DFT results

| Crystal | Space group | Case | Theory | Result |
|---|---|---|---|---|
| LuCrB4 | Pbam | - | r2SCAN+rVV10 | bulk modulus B_0 216 GPa |
| Ca4Ni4Ge3 | Cmcm | - | DFT (r2SCAN) | formation energy -0.53 eV per atom |
| NdIr2Ge2 | P4/nmm | - | DFT (r2SCAN) | cell volume per atom 18.3 Å³ per atom |
| In4SnS4 | Pa-3 | (111) face | DFT (r2SCAN) | VBM depth below vacuum 5.76 eV |
| Mg2V3O8 | P63mc | - | hybrid DFT (HSE06) | cell volume per atom 10.5 Å³ per atom |
| MgGa2SiN4 | Pmn21 | - | DFT (r2SCAN) | energy separation to the next conduction band at the CBM 2.14 eV; smallest energy separation to the next band among states near the valence band maximum 0.02 eV; effective hole mass m_h* along the direction of smallest mass 0.97 m_0; effective hole mass m_h* along the direction of largest mass 2.06 m_0; splitting between the spin-up and spin-down valence band maxima 0.00 eV; splitting between the top two valence bands at the VBM 0.24 eV |
| Co4Pd3 | I4/mmm | - | revTPSS | largest site-resolved magnetic moment 1.90 μB; saturation magnetization 1.09 T; modulus of the electron spin polarization P(E_F) 60 %; energy change from FM to the most stable non-FM ordering 11 meV per magnetic atom |
| HfSe2 (hafnium diselenide) | P-3m1 | As_i center | r2SCAN+rVV10, against HSE06's band edges | donor level below the CBM 0.13 eV; acceptor ionization energy 1.03 eV; ionization energy of the deepest defect level, measured from the nearer band edge 0.36 eV |